First-principles data

1. TiVGe2 (space group #25): LAK (remark: doubtful: it includes the strain energy of another functional's geometry) formation enthalpy -0.19 eV/atom
2. ScPtNiCu (space group #47): WC (remark: doubtful: it includes the strain energy of another functional's geometry) formation enthalpy -0.66 eV/atom
3. Au3Ge (space group P63/mmc): r2SCAN formation enthalpy 0.14 eV/atom
4. Fe2InGa3Se8 (space group #5), FM: rev-vdW-DF2 (remark: doubtful: it includes the strain energy of another functional's geometry) formation enthalpy -0.39 eV/atom
5. MgPb4SSe4 (space group #87): r2SCAN formation enthalpy -0.81 eV/atom
6. BaAg2SiO3Se (space group #35): r2SCAN formation enthalpy -1.69 eV/atom
7. ScRuZn5 (space group #123): r2SCAN formation enthalpy -0.14 eV/atom
8. Ba5Sb2OS (space group #123): PBEsol formation enthalpy -1.64 eV/atom
9. LaIrSbO6 (space group #149): MS-B86bl formation enthalpy -1.67 eV/atom
10. TaIn2O4 (space group #74): BEEF-vdW (remark: doubtful: it includes the strain energy of another functional's geometry) formation enthalpy -1.80 eV/atom
11. Mg2SnS4 (space group #36): rSCAN (remark: doubtful: it includes the strain energy of another functional's geometry) formation enthalpy -1.09 eV/atom
12. In5B2P5As2 (space group #44): SevenNet-0+D3(BJ) (machine-learned potential) formation enthalpy 0.03 eV/atom
13. In3NbP2Cl2 (space group #42): MS2 (remark: doubtful: it includes the strain energy of another functional's geometry) formation enthalpy -0.25 eV/atom
14. FeRu2 (space group I4/mmm): r2SCAN formation enthalpy 0.12 eV/atom
15. LaFe2Si (space group #194): HSE06 (remark: doubtful: the cell isn't fully relaxed) formation enthalpy -0.21 eV/atom
16. Co2FePd (space group #129): MS1 (remark: doubtful: it includes the strain energy of another functional's geometry) formation enthalpy -0.18 eV/atom
17. Ti6Co4Si3Ge3 (space group Amm2): r2SCAN formation enthalpy -0.63 eV/atom
18. TiMo5Ir2 (space group P-4m2): vdW-DF-C09 (remark: doubtful: it includes the strain energy of another functional's geometry) formation enthalpy -0.23 eV/atom
19. Mg3Y3RhAgCu (space group P-6): PBEsol formation enthalpy -0.39 eV/atom
20. CuZrP2 (space group #129): MS-B86bl formation enthalpy -0.78 eV/atom
21. VRuCoAg (space group Pmmm): r2SCAN (remark: doubtful) formation enthalpy 0.18 eV/atom
22. Sc3Te4 (space group #12): SCAN (remark: doubtful: it includes the strain energy of another functional's geometry) formation enthalpy -1.38 eV/atom
23. Fe2Pd6Au (space group #69), FM: r2SCAN-L (remark: doubtful: it includes the strain energy of another functional's geometry) formation enthalpy -0.05 eV/atom
24. CeCoNiAs2 (space group #129): SOGGA formation enthalpy -0.89 eV/atom
25. La2Al3LuO9 (space group #156): r2SCAN formation enthalpy -2.99 eV/atom
26. NiAu2Sn4 (space group #166): LDA (remark: doubtful: it includes the strain energy of another functional's geometry) formation enthalpy -0.07 eV/atom
27. Mn2Fe3Pt2Co (space group #25): PBEsol formation enthalpy -0.01 eV/atom
28. Ru2PdNiSiGe3 (space group P1), P1 order with 17% unlike pairs: PBEsol formation enthalpy -0.42 eV/atom
29. Mg2Pb (space group #225): LDA formation enthalpy -0.09 eV/atom; vs expt.: formation enthalpy -12.5 kcal/mol (298 K)
30. BeAg2SnTe4 (space group #1): r2SCAN-L (remark: doubtful: it includes the strain energy of another functional's geometry) formation enthalpy -0.18 eV/atom
31. PdNiSn4 (space group P4/mmm): LDA (remark: doubtful: it includes the strain energy of another functional's geometry) formation enthalpy -0.32 eV/atom
32. Ba8LaYC10 (space group P4): PBEsol formation enthalpy 1.19 eV/atom